Simulation summary

Within r²SCAN, GaTeBr (Pnnm) (remark: the doped crystal may be unstable) is found to have an e-ph coupling parameter for 0.05 excess electrons per atom using the r²SCAN functional of 3.50, an Allen-Dynes logarithmic average frequency ω_ln for n-type doping of 0.05 carriers per atom, calculated with r2SCAN of 5.5 meV, a r2SCAN-based critical temperature for superconductivity in anisotropic theory under n-type doping of 0.05 electrons per atom of 18.4 K and a r2SCAN superconducting T_c for n-type doping of 0.05 electrons/atom of 18.1 K.
Within r²SCAN, 1T-tin diselenide (P-3m1) is found to have an e-ph coupling parameter for 0.05 excess electrons per atom using the r²SCAN functional of 0.38, an Allen-Dynes logarithmic average frequency ω_ln for n-type doping of 0.05 carriers per atom, calculated with r2SCAN of 13.5 meV, a r2SCAN-based critical temperature for superconductivity in anisotropic theory under n-type doping of 0.05 electrons per atom of 0.4 K and a r2SCAN superconducting T_c for n-type doping of 0.05 electrons/atom of 0.4 K.